Calculated properties

Within collision-limit rate theory on PW6B95-D3(BJ)//ωB97X-D3(BJ), the bimolecular gas-phase exchange Hf(CH3)Cl3 + Al(CH3)3 → Hf(CH3)2Cl2 + Al(CH3)2Cl (remark: not checked against measurements; no saddle was found, and the real rate may be far lower) is found to have an upper limit to log₁₀ k at 100 °C (high-pressure limit, k in cm³ molecule⁻¹ s⁻¹) of -12.3, an upper limit to log₁₀ k at 200 °C (high-pressure limit, k in cm³ molecule⁻¹ s⁻¹) of -11.4, an upper limit to log₁₀ k at 300 °C (high-pressure limit, k in cm³ molecule⁻¹ s⁻¹) of -10.9 and an upper limit to log₁₀ k at 400 °C (high-pressure limit, k in cm³ molecule⁻¹ s⁻¹) of -10.5. Within HSE06 on r2SCAN geometries, an O atom (bonded to 2 Ga and 2 Zn; 2.55 Å from the defect) at an O vacancy with one H 2.5 Å away (charge +1; as H on metal; the missing O was bonded to 3 Ga; the metals nearest to the vacant site are Ga at 1.8 Å, Ga at 2.2 Å, Ga at 2.3 Å, Zn at 2.8 Å and Ga at 3.1 Å) in amorphous In-Ga-Zn oxide (In:Ga:Zn = 1:4:1) (remark: such values missed their lab check; a learned potential made the glass) is found to have a ¹⁷O quadrupole coupling C_Q (eQV_zz/h) of -2.45 MHz. a perfect crystal of fluorite NiSi2 (minimal cell that admits no slip, under tension along the (113) plane normal at 0 K, no transverse strain or shear, positive stress means tension) was studied in RPBE, where its tensile stress at 18% strain equals 19.8 GPa, its tensile stress at 21% strain equals 20.8 GPa, its tensile stress at 24% strain equals 21.0 GPa, its tensile stress at 24.75% strain equals 20.8 GPa, its tensile stress at 25.5% strain equals 20.8 GPa and its tensile stress at 27% strain equals 20.3 GPa. Within RPBE, a periodically ordered alloy containing 1 Si_As per 8 As lattice sites in GaAs (space group F-43m) (F-43m Ga8As7Si cell, zero net charge, (111)[11-2] shear deformation with all other strains free to relax) (remark: not checked against measurements; earlier instabilities weren't tested) is found to have an ideal shear strength τ_max (first peak of true stress vs. strain) of 5.14 GPa, a shear strain (engineering) at peak stress of 35 % and a solute-induced relative change in the ideal shear strength (ISS) of the host of -3.0 %.